| crystal | symmetry | method | remark | result |
|---|---|---|---|---|
| Ta3MoW4 | #123 | DFT-PBEsol | - | elastic constant C33 448.3 GPa; elastic constant C44 102.3 GPa; Poisson's ratio (Hill average) 0.322; longitudinal speed of sound in a polycrystal 4.905 km/s; transverse speed of sound in a polycrystal 2.513 km/s; elastic Debye temperature 330.9 K |
| In2BP3 | #119 | DFT-PBEsol | - | elastic constant C33 154.9 GPa; elastic constant C44 48.64 GPa; Poisson's ratio (Hill average) 0.297; Vickers hardness (empirical estimate) 6.081 GPa; longitudinal speed of sound in a polycrystal 5.503 km/s; transverse speed of sound in a polycrystal 2.958 km/s |
| Ti6GaSi | #187 | DFT-PBEsol | - | elastic constant C33 260.1 GPa; elastic constant C44 64.33 GPa; Poisson's ratio (Hill average) 0.401 |
| CaFeBiHfO6 | R3 | DFT-PBEsol | not the ground state | elastic constant C33 154.7 GPa; elastic constant C44 46.92 GPa; highest zone-centre vibration of the computed cell 640.3 cm⁻¹; largest spin moment on one atom 3.826 μB; energy of mixing from CaBi2HfO6 and CaFe2HfO6 in the R3 structure 34.44 meV/atom; Poisson's ratio (Hill average) 0.350 |
| CaNi2GaSi | I4mm | DFT-HSE06 | - | elastic constant C33 121.8 GPa; elastic constant C44 41.49 GPa; Poisson's ratio (Hill average) 0.320; longitudinal speed of sound in a polycrystal 5.104 km/s; transverse speed of sound in a polycrystal 2.624 km/s; elastic Debye temperature 346.1 K |
| LaAl2C2 | #164 | DFT-PBEsol | - | elastic constant C33 283.7 GPa; elastic constant C44 136.6 GPa; Drude plasma energy (mean over directions) 4.493 eV; Drude plasma energy (in the basal plane) 5.409 eV; Drude plasma energy (along c) 1.429 eV; resistivity times mean free path, ρλ (mean over directions) 16.79 10⁻¹⁶ Ω m² |
| Sr2ScLaIr | #123 | DFT-HSE06 | - | elastic constant C33 101.2 GPa; elastic constant C44 17.67 GPa; Poisson's ratio (Hill average) 0.289; longitudinal speed of sound in a polycrystal 3.549 km/s; transverse speed of sound in a polycrystal 1.933 km/s; elastic Debye temperature 190.8 K |
| CaCdO2 | #152 | PBEsol0+SOC | - | elastic constant C33 136.2 GPa; elastic constant C44 18.81 GPa; Poisson's ratio (Hill average) 0.393; longitudinal speed of sound in a polycrystal 5.208 km/s; transverse speed of sound in a polycrystal 2.190 km/s; elastic Debye temperature 294.2 K |